Calculated properties

Calculations on the (01-11) surface plane of Ru2PtBa6O12Cl2 (No. 164) (O termination above Ba and BaO2Cl) with DFT-r2SCAN yield a moment within spheres of topmost atoms (Ru) of 1.35 μB.
With DFT-r2SCAN, we obtain for the (100) surface plane of EuLi2GeS4 (No. 121) (2 S termination above Li2EuGe) a moment within spheres of topmost atoms (Eu) of 6.86 μB.
Calculations on the (01-12) surface plane of Fe5Si (No. 164) (Fe5Si termination above Fe5Si) with DFT-r2SCAN yield a moment within spheres of topmost atoms (Fe) of 2.83 μB.
With DFT-r2SCAN, we obtain for the (100) surface of Fe5Co6Al (Immm) (ending in Fe5Co6Al over Fe5Co6Al) a moment within spheres of topmost atoms (Fe) of 3.11 μB and a moment within spheres of topmost atoms (Co) of 1.84 μB.
With DFT-r2SCAN, we obtain for the (001) surface of Bi2CuO4 (P4/ncc) (ending in CuO4 over 4 Bi) a moment within spheres of topmost atoms (Cu) of 0.61 μB.
With DFT-r2SCAN, we obtain for the (01-12) surface plane of Co3Y (No. 166) (3 Co termination above Y) a moment within spheres of topmost atoms (Co) of 1.83 μB and a moment within spheres of topmost atoms (Y) of 0.30 μB.
Calculations on the (11-20) surface plane of hexagonal delafossite silver ferrite (AgFeO2 termination above AgFeO2) with r2SCAN+U yield a moment within spheres of topmost atoms (Fe) of 3.70 μB.
Calculations on the (001) surface plane of Cr2LaSi2C (No. 123) (half a plane of La termination above Si) with DFT-r2SCAN yield a moment within spheres of topmost atoms (Cr) of 1.62 μB.
Calculations on the (110) surface plane of spinel cobalt chromite (No. 227) (half a plane of O termination above half a plane of Cr, half a plane of O and CoCrO2) with r2SCAN+U yield a moment within spheres of topmost atoms (Cr) of 2.16 μB and a moment within spheres of topmost atoms (Co) of 2.42 μB.
Calculations on the (10-10) surface plane of Mn3Ti3SiAs2 (No. 189) (Ti termination above As) with DFT-r2SCAN yield a moment within spheres of topmost atoms (Ti) of 1.18 μB and a moment within spheres of topmost atoms (Mn) of 3.58 μB.
With r2SCAN+U, we obtain for the (010) surface plane of ScNiSr3O6 (No. 15) (2 Sr termination above 2 O) a moment within spheres of topmost atoms (Ni) of 1.01 μB.
With DFT-r2SCAN, we obtain for the (001) surface plane of beta-copper(II) pyrophosphate (No. 12) (half a plane of Cu termination above 2 O) a moment within spheres of topmost atoms (Cu) of 0.62 μB.